Calculated properties

Calculations on a free pair of neutral silicon and tantalum atoms (lowest electronic state found, classical scattering by the repulsive part of the potential, Ta striking Si at rest, by laboratory energy) with scalar-relativistic r2SCAN (remark: not checked against measurements) yield a nuclear stopping cross section (at 744 eV) of 677 eV Å², a nuclear stopping cross section (at 2233 eV) of 1250 eV Å², a nuclear stopping cross section (at 7443 eV) of 2140 eV Å² and a nuclear stopping cross section (at 22329 eV) of 3280 eV Å².

Calculations on Cu_i migration in hafnium [P63/mmc] with r²SCAN yield a magnetic moment of Cu (at the transition state) of 0.0 μB, a relaxation volume (at the transition state) of 18.0 Å³ and a shortest Cu-Hf distance (at the transition state) of 2.32 Å.

Calculations on V_O near the a-HfO2/a-Al2O3 interface (0.5 Å into the amorphous HfO2 from interface 2, at a site bonded to 1 Al + 3 Hf, Fermi level at the VBM of amorphous HfO2, against O2 molecules) with HSE06 (remark: one site in one model; not converged with the cell's size; not checked against measurements) yield a formation energy (charge -2) of 14.64 eV.

With r2SCAN ΔSCF on r2SCAN+rVV10 geometries, we obtain for a C atom (in C7H12NOZr; bonded to 3 H and N; one of 2 alike) of the adsorbed product of the step O-Zr(C5H5)(NMe2)2* + H2O → O-Zr(C5H5)(NMe2)(OH)* + HNMe2 (earlier: ZrCp(NMe2)3 binds at O-H and loses NMe2 as HNMe2) on hydroxylated monoclinic ZrO2(-111) surface (4.5 bridging OH/nm²) (coverage 0.75 per nm²) (remark: not checked against measurements; the product may have lower forms) a core-level C 1s binding-energy shift (relative to C bonded to 3 H and N in gaseous ZrCp(NMe2)3) of -0.86 eV, an initial-state part of the C 1s shift (relative to C bonded to 3 H and N in gaseous ZrCp(NMe2)3) of 0.35 eV and a final-state (screening) part of the C 1s shift (relative to C bonded to 3 H and N in gaseous ZrCp(NMe2)3) of -1.21 eV.